Formula	Symmetry	Case	Functional	Result	expt.
Ti13Nb3 intermetallic	Amm2	-	DFT-PBEsol	density of states within about 0.4 eV of the Fermi energy 1.438 states/eV per atom	-
NbSe2IBr	P-1	two-dimensional crystal, 2 layers thick	r²SCAN-L	ionisation energy 5.24 eV	-
HfCo6Si6 (hafnium cobalt silicide)	P6/mmm	(10-11)-oriented surface, slab thickness = 7.3 Å	DFT-r2SCAN	nearest-neighbor distance averaged over all atoms 2.320 Å; slab thickness between the outermost nuclei 6.099 Å; shortest interatomic distance d_min 2.242 Å	-
silver thiogallate	Pmn21	(100)-oriented surface, slab thickness = 3.9 Å	DFT-HSE06	theoretical energy gap 3.13 eV	bulk AgGaS2 (I-42d): band gap 2.75 eV (298 K)